Li2 Pt1 (space group P6/mmm)
functional: r2SCAN
remark: not checked against measurements; the lattice has imaginary phonons at 295 K in one or more functionals
Fermi surface area (both spin channels included): 23.0 Å⁻²
Fermi velocity averaged over the Fermi surface: 9.67 ×10⁵ m/s
density of states at the Fermi level: 0.218 states/(eV atom)

fluorite-type platinum dialuminide (space group Fm-3m)
functional: r2SCAN
remark: not checked against measurements
Fermi surface area (both spin channels included): 37.4 Å⁻²
Fermi velocity averaged over the Fermi surface: 11.2 ×10⁵ m/s
density of states at the Fermi level: 0.378 states/(eV atom)

theta-tantalum nitride
functional: RPBE
remark: not checked against measurements
Fermi surface area (both spin channels included): 1.50 Å⁻²
Fermi velocity averaged over the Fermi surface: 4.14 ×10⁵ m/s
density of states at the Fermi level: 0.0338 states/(eV atom)

Au2 Ga2 In1 (space group P63/mmc)
functional: HSE06
remark: not checked against measurements
Fermi surface area (both spin channels included): 25.1 Å⁻²
Fermi velocity averaged over the Fermi surface: 12.2 ×10⁵ m/s
density of states at the Fermi level: 0.283 states/(eV atom)

In2 Ir1 Li1 (space group Fm-3m)
functional: r2SCAN
remark: not checked against measurements
Fermi surface area (both spin channels included): 31.4 Å⁻²
Fermi velocity averaged over the Fermi surface: 9.92 ×10⁵ m/s
density of states at the Fermi level: 0.350 states/(eV atom)

Ca1 Zn5 (space group P6/mmm)
functional: r²SCAN + SOC
remark: not checked against measurements
Fermi surface area (both spin channels included): 25.4 Å⁻²
Fermi velocity averaged over the Fermi surface: 9.70 ×10⁵ m/s
density of states at the Fermi level: 0.307 states/(eV atom)

L21 ScNi2In
functional: HSE06
remark: not checked against measurements; this method has a lower state, which isn't used
Fermi surface area (both spin channels included): 33.7 Å⁻²
Fermi velocity averaged over the Fermi surface: 7.12 ×10⁵ m/s
density of states at the Fermi level: 0.450 states/(eV atom)

Ir1 Nb1 (space group Pmma)
functional: PBEsol
remark: not checked against measurements; the lattice has imaginary phonons at 295 K in one or more functionals
Fermi surface area (both spin channels included): 37.8 Å⁻²
Fermi velocity averaged over the Fermi surface: 5.32 ×10⁵ m/s
density of states at the Fermi level: 0.774 states/(eV atom)

In1 Lu1 Pd1 (space group P-62m)
functional: HSE06
remark: not checked against measurements
Fermi surface area (both spin channels included): 19.5 Å⁻²
Fermi velocity averaged over the Fermi surface: 6.18 ×10⁵ m/s
density of states at the Fermi level: 0.571 states/(eV atom)

B2 Lu1 Ru3 (space group P6/mmm)
functional: TASK
remark: not checked against measurements; the lattice has imaginary phonons at 295 K in one or more functionals
Fermi surface area (both spin channels included): 27.8 Å⁻²
Fermi velocity averaged over the Fermi surface: 4.95 ×10⁵ m/s
density of states at the Fermi level: 0.556 states/(eV atom)

lutetium monosilicide (LuSi) (space group Cmcm)
functional: r2SCAN
remark: not checked against measurements
Fermi surface area (both spin channels included): 19.1 Å⁻²
Fermi velocity averaged over the Fermi surface: 5.91 ×10⁵ m/s
density of states at the Fermi level: 0.416 states/(eV atom)

NiAs-type nickel bismuthide
functional: TASK
remark: not checked against measurements
Fermi surface area (both spin channels included): 33.9 Å⁻²
Fermi velocity averaged over the Fermi surface: 7.95 ×10⁵ m/s
density of states at the Fermi level: 0.628 states/(eV atom)

Nb2AlC MAX phase
functional: PBEsol
remark: not checked against measurements
Fermi surface area (both spin channels included): 23.1 Å⁻²
Fermi velocity averaged over the Fermi surface: 5.70 ×10⁵ m/s
density of states at the Fermi level: 0.440 states/(eV atom)

PtPb (space group P63/mmc)
functional: LAK
remark: not checked against measurements
Fermi surface area (both spin channels included): 29.8 Å⁻²
Fermi velocity averaged over the Fermi surface: 9.71 ×10⁵ m/s
density of states at the Fermi level: 0.491 states/(eV atom)

CaPd5 (space group P6/mmm)
functional: HSE06
remark: not checked against measurements; this method has a lower state, which isn't used
Fermi surface area (both spin channels included): 29.7 Å⁻²
Fermi velocity averaged over the Fermi surface: 6.02 ×10⁵ m/s
density of states at the Fermi level: 0.671 states/(eV atom)

Be2 Nb3 (space group P4/mbm)
functional: PBEsol
remark: not checked against measurements
Fermi surface area (both spin channels included): 33.0 Å⁻²
Fermi velocity averaged over the Fermi surface: 3.69 ×10⁵ m/s
density of states at the Fermi level: 0.879 states/(eV atom)

rocksalt yttrium monosulfide
functional: PBEsol
remark: not checked against measurements
Fermi surface area (both spin channels included): 31.5 Å⁻²
Fermi velocity averaged over the Fermi surface: 9.64 ×10⁵ m/s
density of states at the Fermi level: 0.445 states/(eV atom)

MgNi2Sn (space group Fm-3m)
functional: LAK
remark: not checked against measurements
Fermi surface area (both spin channels included): 37.1 Å⁻²
Fermi velocity averaged over the Fermi surface: 6.99 ×10⁵ m/s
density of states at the Fermi level: 0.484 states/(eV atom)

copper disulfide (CuS2) (space group Pnnm)
functional: HSE06
remark: not checked against measurements
Fermi surface area (both spin channels included): 25.1 Å⁻²
Fermi velocity averaged over the Fermi surface: 7.41 ×10⁵ m/s
density of states at the Fermi level: 0.352 states/(eV atom)

Al1 Au2 Ti1 (space group Fm-3m)
functional: PBEsol
remark: not checked against measurements; the lattice has imaginary phonons at 295 K in one or more functionals
Fermi surface area (both spin channels included): 25.2 Å⁻²
Fermi velocity averaged over the Fermi surface: 5.31 ×10⁵ m/s
density of states at the Fermi level: 0.522 states/(eV atom)

MgAg2Cd (space group Fm-3m)
functional: r2SCAN
remark: not checked against measurements
Fermi surface area (both spin channels included): 32.6 Å⁻²
Fermi velocity averaged over the Fermi surface: 14.6 ×10⁵ m/s
density of states at the Fermi level: 0.257 states/(eV atom)

hcp Re (space group P63/mmc)
functional: TASK
remark: not checked against measurements; the lattice has imaginary phonons at 295 K in one or more functionals
Fermi surface area (both spin channels included): 50.7 Å⁻²
Fermi velocity averaged over the Fermi surface: 7.62 ×10⁵ m/s
density of states at the Fermi level: 0.665 states/(eV atom)

A15 Mo3Sn
functional: RPBE
remark: not checked against measurements
Fermi surface area (both spin channels included): 30.2 Å⁻²
Fermi velocity averaged over the Fermi surface: 5.30 ×10⁵ m/s
density of states at the Fermi level: 0.618 states/(eV atom)

Nb1 Pd2 (space group Immm)
functional: RPBE
remark: not checked against measurements
Fermi surface area (both spin channels included): 34.7 Å⁻²
Fermi velocity averaged over the Fermi surface: 5.63 ×10⁵ m/s
density of states at the Fermi level: 0.653 states/(eV atom)